Formula  Symmetry  Method  Hyperbolic window width [eV]  Average imaginary part of the interband relative permittivity (800–2500 nm)
Y2PdAg  P2_1/m, No. 11  r2SCAN meta-GGA  0.00  37
CaNi3ZnC  P6/mmm, No. 191  r2SCAN meta-GGA  0.00  34
CaMg2Cu  Cmcm, No. 63  r2SCAN meta-GGA  0.00  36
Pr3Ni4Ge4  Immm  r2SCAN meta-GGA  0.00  40
Cr2CoNi9  P4/mmm, No. 123  r2SCAN meta-GGA  0.00  63
YZnGa3  C2, No. 5  r2SCAN meta-GGA  0.00  48
Sc5Rh6Sn  Immm  r2SCAN meta-GGA  0.00  43
CaAg7Ga5  Imm2, No. 44  r2SCAN meta-GGA  0.00  66
Cu8Zn  I4/mmm, No. 139  r2SCAN meta-GGA  0.00  6.0
Ag3AlSn  P2_1/m, No. 11  r2SCAN meta-GGA  0.00  54
ordered Zr0.5Ti2.5N2  C2/m, No. 12  r2SCAN meta-GGA  0.00  37
Ni2Ru2Rh  C2/m  r2SCAN meta-GGA  0.00  103